Simulation summary

compound  system  theory  remark  ⁷¹Ga quadrupolar coupling constant C_Q [MHz]  quadrupolar asymmetry
amorphous indium gallium zinc oxide with an atomic ratio of In:Ga:Zn = 1:1:2  Ga atom (bonded to 4 O; 3.53 Å from the defect) at an O vacancy holding two H (charge 0; as two H on metals; the missing O was bonded to 1 In, 1 Ga and 2 Zn; nearest metals In at 1.9 Å, Zn at 2.4 Å, Zn at 2.4 Å, Ga at 2.7 Å and Zn at 3.4 Å)  r2SCAN  such values missed their lab check; a learned potential made the glass; includes a lasting rearrangement of the glass  26.1  0.28